Simulation summary

FeRhS4 (space group P21/c)
functional: DFT (r2SCAN)
cell parameter a: 5.550 Å
b lattice parameter: 5.548 Å
cell length c: 5.547 Å

Ba8La (space group I4/mmm)
functional: r2SCAN+SOC
remark: doubtful: it includes the strain energy of another functional's geometry
formation energy from the elements: 0.1 eV per atom